Simulation summary

According to DFT (PBEsol), a (11-20)-oriented YAuZn4 surface [P6/mmm] (film thickness 6.6 Å) (remark: doubtful: it includes the strain energy of another functional's geometry) has a surface energy of 1.67 J/m2.

According to PET-OMat-S (machine-learned potential), the (11-20) surface of SnGe4STe4 [R3m] (8.4 Å film) has a surface energy of 0.20 J/m2.

According to r2SCAN+D3(BJ)-ATM, the (11-20) surface of CdZnSe2 [P3m1] (12.4 Å film) (remark: doubtful: it includes the strain energy of another functional's geometry) has a surface energy of 0.39 J/m2.

According to DFT (PBEsol), a (110)-oriented Sn3Si surface [I-42d] (film thickness 8.4 Å) has a surface energy of 0.57 J/m2.

According to DFT (PBEsol), a (11-20)-oriented CaCdAsBr surface [P-6m2] (film thickness 9.6 Å) has a surface energy of 0.09 J/m2.

According to PET-OMat-S (machine-learned potential), the (11-20) surface of MoP [P-6m2] (9.6 Å film) has a surface energy of 2.28 J/m2.

At the PET-OMAD-S (machine-learned potential) level, a (001)-oriented ReSTe surface [F-43m] (film thickness 15.3 Å) shows a surface energy of 0.55 J/m2.

At the PET-OMat-S (machine-learned potential) level, the (110) surface of ZrVC2 [P4/mmm] (6.7 Å film) shows a surface energy of 1.07 J/m2.

At the DFT (PBEsol) level, a (11-20)-oriented Cd2SeTe surface [P3m1] (film thickness 6.8 Å) (remark: doubtful: it includes the strain energy of another functional's geometry) shows a surface energy of 0.26 J/m2.

At the r2SCAN+SOC level, a (11-20)-oriented ScTaC2 surface [R-3m] (film thickness 9.5 Å) (remark: doubtful: it includes the strain energy of another functional's geometry) shows a surface energy of 3.30 J/m2.

According to Stillinger-Weber (force field), a (11-20)-oriented wurtzite gallium mononitride surface [P63mc] (film thickness 14.3 Å) has a surface energy of 2.42 J/m2.

At the DFT (PBEsol) level, a (110)-oriented MgIn surface [P4/mmm] (film thickness 14.0 Å) (remark: doubtful: it includes the strain energy of another functional's geometry) shows a surface energy of 0.71 J/m2.

According to DFT (PBE), the (001) facet of sylvite (muriate of potash) (film thickness 9.4 Å) (remark: doubtful: it includes the strain energy of another functional's geometry) has a surface energy of 0.16 J/m2. Experiment gives it a surface energy of 0.11 J/m² (single crystal, (001) face, 298 K, in air, cleavage).

At the DFT (r2SCAN) level, the (110) surface of chalcopyrite CuGaS2 [I-42d] (9.4 Å film) shows a surface energy of 0.55 J/m2.

According to DFT (PBEsol), the (100) facet of NbAs2 (niobium diarsenide) [C2/m] (film thickness 4.0 Å) (remark: doubtful: it includes the strain energy of another functional's geometry) has a surface energy of 1.23 J/m2.

At the DFT (PBE) level, a (001)-oriented W2MoSi6 surface [C222] (film thickness 19.9 Å) shows a surface energy of 1.96 J/m2.

According to DFT (r2SCAN), a (110)-oriented SnSeS surface [Imma] (film thickness 13.5 Å) has a surface energy of 0.33 J/m2.

At the DFT (PBE) level, a (010)-oriented GeSnO4 surface [Cmmm] (film thickness 13.3 Å) shows a surface energy of 0.93 J/m2.

According to DFT (PBE), a (100)-oriented AuCu2Sn surface [Ama2] (film thickness 6.5 Å) (remark: doubtful: it includes the strain energy of another functional's geometry) has a surface energy of 0.70 J/m2.

At the DFT (PBEsol) level, a (0001)-oriented Sc3Cd surface [P63/mmc] (film thickness 10.4 Å) (remark: doubtful: it includes the strain energy of another functional's geometry) shows a surface energy of 1.32 J/m2.

At the DFT (PBEsol) level, the (100) facet of Zr2Si (dizirconium silicide) [I4/mcm] (film thickness 6.6 Å) shows a surface energy of 2.64 J/m2.

According to MACE-MPA-0+D3(BJ) (machine-learned potential), a (110)-oriented double perovskite LiBa2ReO6 surface (film thickness 11.4 Å) has a surface energy of 0.95 J/m2.

At the revPBE level, a (11-20)-oriented B2NP surface [R3m] (film thickness 5.8 Å) (remark: doubtful: it includes the strain energy of another functional's geometry) shows a surface energy of -0.14 J/m2.

According to DFT (r2SCAN), a (100)-oriented BaBiO2Cl surface [Cmcm] (film thickness 11.6 Å) has a surface energy of 0.89 J/m2.